- AgAuIn4 (No. 40): MACE-MPA-0 (machine-learned potential) B0 42 GPa
- PbZnTe2 (No. 156): B1WC calculated E_gap 1.26 eV
- LuBiH2O2S2 (No. 6): BLYP (remark: doubtful) hole conductivity effective mass (directional harmonic mean) 0.401 m0
- Ir2SbAsS2 (No. 4), sheared by +4.5% between the [100] and [010] axes: PBEsol (remark: doubtful) hole conductivity effective mass (directional harmonic mean) 0.474 m0
- Na2Cd2PSb (No. 160): PET-OMat-S (machine-learned potential) atomic volume 25.7 A^3/atom
- MgZrPd2 (No. 65), (100) biaxial strain, ε = +1.5%: LDA electronic density of states near the Fermi level (within about 0.2 eV) 0.668 states/eV per atom
- ordered Sc2Te0.5Se2.5 (No. 5), +1.2% axial strain in the [100] direction: HSE06 calculated direct band gap 1.877 eV, hole conductivity effective mass (directional harmonic mean) 0.364 m0, E(ε) − E(0) 0.787 meV atom⁻¹, longitudinal stress in uniaxial tension (+) or compression (−) 0.872 GPa
- CrB2 (No. 166): rMS-RPBEl electronic density of states near the Fermi level (within about 0.2 eV) 0.373 states/eV per atom
- Ta4VMo (No. 38): MACE-MPA-0 (machine-learned potential) B0 218 GPa
- Ni4Cu3 (No. 139), with the lattice vectors of Zn4Cu3: HSE06 (remark: doubtful: it relaxed to a cell whose proportions differ from the given one's by over 8%) calculated E_gap 0.00 eV
- TiAlO3 (R-3), +0.5% biaxial strain in the (0001) plane: PBEsol electronic density of states near the Fermi level (within about 0.2 eV) 0.395 states/eV per atom, spin polarization ratio near the Fermi energy 98.10 %, largest single-site spin moment (m_max) 0.829 μ_B, E(ε) − E(0) 0.561 meV atom⁻¹, mean in-plane stress σ∥ (positive = tensile) 2.122 GPa
- Ir6LiAl5 (No. 65), +1.5% axial strain in the [001] direction: r2SCAN longest Li–X distance (X = first-shell neighbor) 2.594 Å, ⟨ε⊥⟩ -0.371 %
- Na3PuO4 (No. 69): PBE0 magnetization M 0.38 μ_B/atom
- delafossite CuInO2 (No. 166), sheared by +1.12% between the [0001] and [11-20] axes: vdW-DF-cx CBM effective mass 0.49 m0
- C10H8Cl2CuI2N2 (P-1), +1.5% uniaxial strain along [100]: r2SCAN-L magnetization M 0.04 μ_B/atom
- HfZrV4Mo2C6 (No. 6): HSE06 atomic volume 11.0 A^3/atom
- Hf2Mo (No. 12): BLYP electronic density of states near the Fermi level (within about 0.2 eV) 0.921 states/eV per atom
- HgZnS2 (P63mc), on the lattice of HgZnSe2: PET-OMat-S (machine-learned potential) B0 26 GPa
- B19 TiPt, +1.5% axial strain in the [010] direction: MEAM (force field) E(ε) − E(0) 1.411 meV atom⁻¹, longitudinal stress in uniaxial tension (+) or compression (−) 1.837 GPa
- Sn3Ge3S2Te4 (No. 6): r2SCAN (remark: doubtful: it includes the strain energy of another functional's geometry) ΔHf -0.15 eV per atom
- MnCN2 (No. 194), with the lattice vectors of CoCN2: PBEsol+SOC electronic density of states near the Fermi level (within about 0.2 eV) 0.524 states/eV per atom, largest single-site spin moment (m_max) 2.718 μ_B, max. abs. orbital moment on a single atom 0.002 μ_B
- Ba2SrNb3O9 (No. 65): SevenNet-l3i5 (machine-learned potential) B0 168 GPa
- Mn2IrO4 (No. 10): r2SCAN shear modulus (VRH average) 54.29 GPa, polycrystalline Young's modulus (Hill) 145.1 GPa, largest single-site spin moment (m_max) 4.356 μ_B, VRH Poisson's ratio 0.336, isotropic aggregate VP 5.312 km/s, transverse sound velocity vt of the polycrystalline aggregate 2.638 km/s
- NbSn2SSe5 (No. 156), at 1.5 gigapascals: OFR2 electronic density of states near the Fermi level (within about 0.2 eV) 0.274 states/eV per atom